DFT results

Task: estimate the DFT-PBE result for the Zn<sub>Li</sub> defect in LiCuO [I4/mmm, #139] (1 in every 12 substituted).
Answer: lattice parameter a 8.514 Å, unit-cell edge length c 3.922 Å, mean dopant–neighbour distance over the 4 closest atoms 2.350 Å and per-atom volume change ΔV/V<sub>0</sub> 1.343 %

Task: estimate the DFT (r2SCAN) result for GaAl<sub>7</sub>As<sub>4</sub>Sb<sub>4</sub> [Cm, #8].
Answer: lattice parameter a 28.44 Å, cell parameter along the b axis 4.181 Å, unit-cell edge length c 7.235 Å and β angle of the conventional unit cell 104.6 degrees

Task: estimate the DFT-PBE result for the GaAl<sub>2</sub>PAs<sub>2</sub>(100) surface [I-4m2, #119] (t<sub>film</sub> = 8.0 Å).
Answer: specific surface energy 0.7 J/m^2

Task: estimate the DFT-PBE result for F substituting for O (next to 1 Hf) in Pb2HfTiO6 [Pmm2] (16.7% F).
Answer: lattice parameter a 4.078 Å, cell parameter along the b axis 8.224 Å, unit-cell edge length c 4.206 Å, average distance from the dopant site to its nearest neighbor 2.062 Å and per-atom volume change ΔV/V<sub>0</sub> 0.735 %

Task: estimate the DFT (LDA) result for a (001) surface slab of scandium nitride (t ≈ 11 Å, outermost Sc atoms replaced with In).
Answer: E<sub>vac</sub> − E<sub>CBM</sub> 4.4 eV

Q: What does PBEsol+D3(BJ) give for the InGa<sub>2</sub>P<sub>2</sub>As(010) surface [Imm2, #44] (t<sub>film</sub> = 8.0 Å)?
A: The IP is 5.0 eV.

Q: What does PET-OMAD-S (machine-learned potential) give for the MgHfN<sub>2</sub>(110) surface [I-42d, #122] (t<sub>film</sub> = 6.9 Å)?
A: The specific surface energy is 1.8 J/m^2.

Q: What does DFT-PBEsol give for a (001) film of AuAl (about 12 Å thick, with Sn for the outermost Al)?
A: The workfunction is 4.3 eV.

Task: estimate the DFT-PBE result for the zinc tantalate(001) surface [C2, #5] (t<sub>film</sub> = 11.7 Å) (remark: doubtful: it includes the strain energy of another functional's geometry).
Answer: specific surface energy 1.0 J/m^2

Q: What does DFT-PBEsol give for Sn<sub>2</sub>SiGeO<sub>8</sub> [Immm, #71]?
A: The electron band mass is 0.23 m₀.

Q: What does RPBE give for the BaFe<sub>2</sub>S<sub>4</sub>(100) surface [I4/m, #87] (t<sub>film</sub> = 10.9 Å) (remark: doubtful)?
A: The average DOS within approximately ±0.2 eV of the Fermi level is 0.872 states/eV per atom.

Task: estimate the DFT (LDA) result for the InAlAsSb(11-20) surface [P3m1, #156] (t<sub>film</sub> = 4.3 Å).
Answer: specific surface energy 0.5 J/m^2

Task: estimate the DFT (r2SCAN) result for the In<sub>Cd</sub> defect in CdSnF<sub>6</sub> [R-3, #148] (1 in every 4 substituted).
Answer: substitutional energy 0.6 eV

Q: What does DFT (LDA) give for ordered Sn<sub>0.25</sub>Ge<sub>0.375</sub>Si<sub>0.375</sub> [P1, #1]?
A: The theoretical energy of the lowest unoccupied state relative to the highest occupied state is 0.000 eV.

Q: What does PET-OMAD-S (machine-learned potential) give for the Pb<sub>Au</sub> defect in gold(I) sulfide [Pn-3m, #224] (1 in every 16 substituted) (remark: doubtful: the cells may differ in a second way, such as a distortion that only some of them made, so their differences needn't come from the stated change)?
A: The substitutional energy is -0.3 eV.

Q: What does DFT-PBEsol give for the ordered Ta<sub>0.5</sub>Nb<sub>0.5</sub>Ru(110) surface [P4/mmm, #123] (t<sub>film</sub> = 4.3 Å)?
A: The average DOS within approximately ±0.2 eV of the Fermi level is 0.988 states/eV per atom.